Calculated properties

Within HSE06 (partly with r2SCAN force constants) + T-matrix and Boltzmann transport, the Ni_C defect in diamond (carbon) (q = -1, 2S = 3, no scattering by free electrons or holes) (remark: the same calculation in r2SCAN missed its lab check on dopants that give free carriers; leaves out scattering by the defect's spin or reorientation; from a small supercell, whose images affect the defect strongly) is found to have a lattice thermal conductivity at 300 K (1e17 defects/cm³) of 2590 W/(m K), a lattice thermal conductivity at 300 K (1e18 defects/cm³) of 2420 W/(m K), a lattice thermal conductivity at 300 K (1e19 defects/cm³) of 1720 W/(m K) and a lattice thermal conductivity at 300 K (1e20 defects/cm³) of 669 W/(m K). aqueous acid attack by H₃O⁺ on cluster-modeled low-k organosilicate (SiF₃-CH₃) with hydrolytic Si-C bond rupture (1 further explicit water, etchant at 1 mol/L, associative path) was studied in LC-ωPBE-D3(BJ)/SMD//B3LYP-D4 (remark: this method missed its lab check; with so few waters the separated reactants lie too high, so the etchant seems too reactive), where its Gibbs energy barrier at 25 °C (largest rise from the reactants or any minimum reached first) equals 202.0 kJ/mol and its log10 of the Eyring rate per bond in s⁻¹ (25 °C, 1 mol/L of etchant) equals -22.6. The reaction Ru(dmbd)(CO)3 → Ru(dmbd)(CO)2* + CO (Ru(dmbd)(CO)3 = tricarbonyl(2,3-dimethylbutadiene)ruthenium) on native cobalt oxide, modelled as wurtzite CoO(0001) with 5.7 bridging OH/nm² (surface cell area 1.40 nm², p = 10 Pa) was studied in transition-state theory on r2SCAN+rVV10 (remark: this method missed its lab check on sticking probabilities; a lower path may exist), where its Arrhenius activation energy of the reaction from the adsorbed state (250 °C) equals 1.23 eV, its log10 of the prefactor of the reaction from the adsorbed state in s⁻¹ (250 °C) equals 11.8, its log10 of the rate constant of the reaction from the adsorbed state in s⁻¹ (250 °C) equals 0.0, its log10 of the reverse rate constant in s⁻¹ (250 °C) equals 6.4 and its log10 of the reaction probability per collision (250 °C) equals -11.3. Within optB88-vdW//rev-vdW-DF2, adsorbed layer of Si atoms on Cu(111) (lateral cell area: 0.9 nm²) is found to have a mean formation energy per adsorbate (1.1 per nm², against SiH4(g) and H2(g)) of 0.42 eV, a mean formation energy per adsorbate (13.3 per nm², against SiH4(g) and H2(g)) of -0.24 eV and a mean formation energy per adsorbate (14.4 per nm², against SiH4(g) and H2(g)) of -0.23 eV. Within PBEsol (partly with r2SCAN force constants) + T-matrix and Boltzmann transport, Sr on Si's site in 4H-SiC (P63mc) (4H polytype, quasi-cubic (k) Si site, charge -2, no free-carrier scattering, averaged over directions) (remark: the same calculation in r2SCAN missed its lab check on dopants that give free carriers; the defect's scattering is probably a little low; may not be converged in the phonon mesh; from a small supercell, whose images affect the defect strongly) is found to have a threshold defect concentration (lowering the lattice thermal conductivity at 300 K by 10%) of 1.8e+18 cm⁻³ and a threshold defect concentration (lowering the lattice thermal conductivity at 300 K by 50%) of 3.3e+19 cm⁻³. Within HSE06 on r2SCAN geometries, a Ga atom (bonded to 4 O at 1.79 to 1.93 Å) in low-density amorphous InGaZnO₄ (5.53 g/cm³) (pristine, quenched model 5) (remark: such values missed their lab check; a learned potential made the glass) is found to have a quadrupole coupling C_Q of ⁷¹Ga of 26.6 MHz. magnesium- and tantalum-codoped wurtzite AlN, with 16.7% and 8.33% of cation sites occupied, respectively ((0001)-oriented film at -2% biaxial strain, single Al₃₆Mg₈Ta₄N₄₈ special quasirandom structure) was studied in r2SCAN+rVV10, where its effective coordination number of N equals 3.9 and its mean bond length of N equals 1.900 Å. [VO(H₂O)₅]2+ (solvent: water) (octahedral coordination, spin doublet) was studied in ωB97M-V/SMD//B3LYP-D4 with no outer waters, where its HOMO energy equals -10.952 eV, its LUMO energy (may be a diffuse state) equals -0.241 eV, its continuum solvation energy equals -1002.0 kJ/mol and its dipole moment (about the center of mass) equals 12.25 D. Tetrakis(dimethylamido)hafnium adsorbed on a full inhibitor layer of 3-hexyne (bound by hexyne → C6H9* + ½ H2; 3.4 per nm²), less one molecule per cell, on bare Co(0001) (1.47 nm² cell, gas at 10 Pa) was studied in transition-state theory on r2SCAN+rVV10 (remark: not checked against measurements; with estimated vibrations), where its log10 of the equilibrium fractional coverage by the intact molecule, ignoring reactions (250 °C) equals -7.5. Al at the Σ3 (111)[1-10] symmetric tilt grain boundary (coherent twin) in fcc Ir (substituting for Ir, 1.3 solute atoms per nm²) was studied in LAK + Landauer transport (remark: the same calculation in r2SCAN missed its lab check on pure metals' clean boundaries; may not be converged), where its specific resistance added to the clean boundary's equals 0.112 fΩ m², its specific resistance equals 0.212 fΩ m², its mean electron reflection probability equals 28.2 % and its Landauer conductance per area equals 1.334 ×10¹⁵ S/m². Within harmonic transition-state theory on optB88-vdW//rev-vdW-DF2, the surface reaction NH₃* + I* → NH₂* + HI* on the Si-terminated (112) surface of tetragonal MoSi₂ (remark: the same calculation in rev-vdW-DF2 missed its lab check on barriers; a lower minimum lies just before the saddle) is found to have a log10 of the forward rate constant in s⁻¹ (200 °C, per site at unit coverages) of 2.6, a log10 of the forward rate constant in s⁻¹ (300 °C, per site at unit coverages) of 4.6 and a log10 of the forward rate constant in s⁻¹ (400 °C, per site at unit coverages) of 5.9. the transition state for gas-phase ligand exchange between Rh(CH₂CHCH₂)(CO)₂ and Al(CH₃)₃ to give Rh(CH₃)(CO)₂ and Al(CH₂CHCH₂)(CH₃)₂ (singlet PES, step 1/2) was studied in ωB97X-D3(BJ), where its Al-C distance (bond that the reaction forms) equals 2.19 Å and its Al-C Mayer bond order (bond that the reaction forms) equals 0.56.